## hydroxylated α-Al2O3(0001) slab carrying 15.3 bridging OH groups per square nanometer of surface, C atom (in C2CoO2; bonded to O and Co; one of 2 alike) of the adsorbed product of the step O-H* + CoCp(CO)2 → O-Co(CO)2* + CpH, coverage 0.73 per nm²
r2SCAN ΔSCF on r2SCAN+rVV10 geometries results
remark: not checked against measurements; the product may have lower forms; less sure, as electrons probably drifted into a level that the hole pulls down
core-level C 1s binding-energy shift (relative to C bonded to O and Co in gaseous CoCp(CO)2): -1.44 eV
final-state (screening) part of the C 1s shift (relative to C bonded to O and Co in gaseous CoCp(CO)2): -0.73 eV

## amorphous SiO2 with 4.1 OH per nm², C atom (in a molecule with no bond to the surface; bonded to H, 2 C and Ru; one of 5 alike) of intact adsorbed RuCpEt(CO)2, coverage 0.69 per nm²
HSE06 ΔSCF on r2SCAN+rVV10 geometries results
remark: not checked against measurements; one small patch, and a learned potential made the glass; the surface is metastable, as it has a lower form
core-level C 1s binding-energy shift (relative to C bonded to H, 2 C and Ru in gaseous RuCpEt(CO)2): -0.59 eV

## clean Si-Co-Si trilayer-terminated CoSi2(111), C atom (bonded to H and 2 C; one of 4 alike) of intact adsorbed HfCp(NMe2)3, coverage 0.91 per nm²
PBEsol ΔSCF on r2SCAN+rVV10 geometries results
remark: not checked against measurements; partly dissociated, with a bond stretched by over 18%; the hole is probably overscreened in this small cell; a charge-transfer final state, so the main line may lie higher
core-level C 1s binding-energy shift (relative to C bonded to H, 2 C and Hf in gaseous HfCp(NMe2)3, after adding the adsorbate-free surface's work function): -0.69 eV

## bare Mo(110), C atom (bonded to 3 C and Ru) of intact adsorbed Ru(EtCp)2, coverage 0.89 per nm²
PBEsol ΔSCF on r2SCAN+rVV10 geometries results
remark: not checked against measurements; partly dissociated, with a bond stretched by over 18%
core-level C 1s binding-energy shift (relative to C bonded to 3 C and Ru in gaseous Ru(EtCp)2, after adding the adsorbate-free surface's work function): -0.48 eV

## clean monoclinic HfO2(001) surface, C atom (bonded to H, 2 C and Co; one of 5 alike) of intact adsorbed CoCp(CO)2, coverage 0.95 per nm²
r2SCAN ΔSCF on r2SCAN+rVV10 geometries results
remark: not checked against measurements; the surface is metastable, as it has a lower form; a bond of the surface opens; less sure, as electrons probably drifted into a level that the hole pulls down
core-level C 1s binding-energy shift (relative to C bonded to H, 2 C and Co in gaseous CoCp(CO)2): -0.92 eV
final-state (screening) part of the C 1s shift (relative to C bonded to H, 2 C and Co in gaseous CoCp(CO)2): -1.26 eV

## bare θ-TaN(0001), ending in Ta, C atom (in C4H12NSi; bonded to 3 H and Si) of reacted SiMe3(NMe2) (split into C4H12NSi (on Ta), CH2 (on Ta) and H (on Ta)), coverage 1.12 per nm²
PBEsol ΔSCF on r2SCAN+rVV10 geometries results
remark: not checked against measurements; the surface is metastable, as it has a lower form; other products may be lower
core-level C 1s binding-energy shift (relative to C bonded to 3 H and Si in gaseous SiMe3(NMe2), after adding the adsorbate-free surface's work function): -0.52 eV

## clean NiSi(010) (Pnma setting, b the shortest axis), C atom (bonded to 3 H and C; one of 8 alike) of intact adsorbed Ti(OiPr)4, coverage 0.44 per nm²
r2SCAN ΔSCF on r2SCAN+rVV10 geometries results
remark: not checked against measurements; the thin slab distorts; the surface is metastable, as it has a lower form; partly dissociated, with a bond stretched by over 18%
core-level C 1s binding-energy shift (relative to C bonded to 3 H and C in gaseous Ti(OiPr)4, after adding the adsorbate-free surface's work function): -0.13 eV
initial-state part of the C 1s shift (relative to C bonded to 3 H and C in gaseous Ti(OiPr)4, after adding the adsorbate-free surface's work function): 1.41 eV
final-state (screening) part of the C 1s shift (relative to C bonded to 3 H and C in gaseous Ti(OiPr)4, after adding the adsorbate-free surface's work function): -1.54 eV

## Si3N4(0001) (β phase, NH2: 6.0 nm⁻², NH: 6.0 nm⁻²), C atom (in a molecule with no bond to the surface; bonded to 3 H and N; one of 4 alike) of intact adsorbed Zr(NEtMe)4, coverage 0.67 per nm²
PBEsol ΔSCF on r2SCAN+rVV10 geometries results
remark: not checked against measurements
carbon 1s core-level binding-energy shift relative to gas-phase TEMAZ C bonded to 3 H and N, averaged over 4 atoms: -1.15 eV

## adsorbate-free Cu (111) facet, C atom (bonded to N and 3 C; one of 2 alike) of intact adsorbed W(NtBu)2(NMe2)2, coverage 0.67 per nm²
PBEsol ΔSCF on r2SCAN+rVV10 geometries results
remark: not checked against measurements
core-level C 1s binding-energy shift (relative to C bonded to N and 3 C in gaseous W(NtBu)2(NMe2)2, after adding the adsorbate-free surface's work function): 0.09 eV

## H–Si(100)(2×1) with one Si–H bond per dimer atom, C atom (in C5H5; bonded to H and 2 C, and to Si of the surface) of the adsorbed product of the step Si-H* + CoCp2 → Si-C5H5* + CoH(C5H5), coverage 0.85 per nm²
r2SCAN ΔSCF on r2SCAN+rVV10 geometries results
remark: not checked against measurements; the product may have lower forms
ΔBE(C 1s) vs. gas-phase CH4 (reference C bonded to 4 H): -1.78 eV
C 1s initial-state shift vs. C bound to 4 H in CH4(g): 1.28 eV
core-hole screening part of the C 1s CLS relative to C coordinated to 4 H in an isolated CH4 molecule: -3.06 eV

## bare monoclinic ZrO2(-111), C atom (bonded to 3 H and Si; one of 3 alike) of intact adsorbed SiHMe3, coverage 0.75 per nm²
PBEsol ΔSCF on r2SCAN+rVV10 geometries results
remark: not checked against measurements; at best metastable, as a reacted form is lower
core-level C 1s binding-energy shift (relative to C bonded to 3 H and Si in gaseous SiHMe3): -0.28 eV

## AlN(10-10), with one OH on each top Al and one H on each top N, C atom (in C6H18N3Ti; bonded to 3 H and N; one of 6 alike) of the adsorbed product of the step O-H* + Ti(NMe2)4 → O-Ti(NMe2)3* + HNMe2, coverage 1.08 per nm²
PBEsol ΔSCF on r2SCAN+rVV10 geometries results
remark: not checked against measurements; the surface is metastable, as it has a lower form; the product may have lower forms
C 1s BE shift, ref. C bonded to 3 H and N in gaseous Ti(NMe2)4, averaged over 8 such atoms: -0.23 eV

## unfunctionalized (10-10) face of ZnO in the wurtzite structure, C atom (in C5H7O2; bonded to O and 2 C; one of 2 alike) of reacted acetylacetone (enol) (split into C5H7O2 (on Zn) and H (on O)), coverage 0.75 per nm²
r2SCAN ΔSCF on r2SCAN+rVV10 geometries results
remark: not checked against measurements; other products may be lower; less sure, as electrons probably drifted into a level that the hole pulls down
ΔEB C 1s vs. gas-phase Hacac C bonded to O and 2 C (C–O 1.25 Å, C–C 1.43–1.50 Å): -0.87 eV
final-state (screening) part of the C 1s shift (relative to C bonded to O and 2 C in gaseous Hacac, C-O 1.25 Å, C-C 1.43 to 1.50 Å): -1.57 eV

## nitrided SiO2 on the (0001) and (000-1) faces of 4H-SiC, C atom (bonded to 1 H at 1.09 Å and 3 Si at 1.99 to 2.02 Å; 2.9 Å from the defect's centre; 0.9 Å into the amorphous SiO2 from the interface at the Si face (0001) of 4H-SiC) at interstitial H (charge -1; 0.7 Å into the amorphous SiO2 from the interface at the Si face (0001) of 4H-SiC) in a stack
HSE06 ΔSCF results
remark: atoms' shifts narrowly missed their lab check; one small model of the interface
C 1s binding energy shift with respect to the same atom without the defect: -1.21 eV

## 4H-SiC in P6_3mc, complex of a vanadium-for-silicon substitution and the carbon self-interstitial, 4H polytype, charge -1, on the Si site with 4 C at 1.88 to 1.89 Å and the C site with 4 Si at 1.89 Å, atom: C with 3 Si at 1.81 to 1.83 Å and 1 V at 2.01 Å, 2.0 Å from the defect
r2SCAN ΔSCF results
remark: such values missed their lab check
C 1s XPS chemical shift vs. the equivalent site in the defect-free crystal: -1.37 eV
C 1s XPS chemical shift vs. the mean of all carbon sites in the defect-free crystal: -1.40 eV
initial-state contribution to the C 1s core-level shift relative to the same site in the perfect crystal: -1.22 eV
screening contribution to the C 1s binding-energy shift with respect to the corresponding site in the pristine crystal: -0.15 eV

## adsorbate-free W (110) facet, C atom (in C11H10Co2O5; bonded to O and Co, and to 4 W of the surface) of the adsorbed product of the step CCTBA → CO* + C11H10Co2O5* (CCTBA dissociates at its Co-C bond), coverage 0.88 per nm²
r2SCAN ΔSCF on r2SCAN+rVV10 geometries results
remark: not checked against measurements; the product may have lower forms
core-level C 1s binding-energy shift (relative to C bonded to O and Co in gaseous CCTBA, a mean over 6 such atoms, after adding the adsorbate-free surface's work function): -3.83 eV
initial-state part of the C 1s shift (relative to C bonded to O and Co in gaseous CCTBA, a mean over 6 such atoms, after adding the adsorbate-free surface's work function): -0.41 eV
final-state (screening) part of the C 1s shift (relative to C bonded to O and Co in gaseous CCTBA, a mean over 6 such atoms, after adding the adsorbate-free surface's work function): -3.42 eV